Simulation summary

1. GdY$_2$Ag$_3$In$_3$ (space group Amm2), +1% (001) biaxial strain, out-of-plane dimension fixed: DFT (r2SCAN) N(E) within ~0.2 eV of E$_F$ 0.418 states/eV per atom, spin polarisation in the vicinity of the Fermi level -7.72 %, highest spin magnetic moment among all atomic sites 6.872 Bohr magnetons
2. TaAu$_6$Ag (space group C2/m): SevenNet-l3i5 (machine-learned potential) (remark: without LO-TO splitting) ω$_{max}$(Γ) 141 cm-1